one sulfur atom incorporated on the aluminum sublattice of NiAl at 2.1 Å below the Al/Ni-terminated (110) face by rev-vdW-DF2 (remark: this method missed its lab check on pure metals) → S_Al defect formation energy with chemical potentials from gas-phase H2S minus H2 for S and the elemental solid for Al 1.94 eV, energy change on moving the impurity to this site from an equivalent site 4.2 Å below the surface -0.31 eV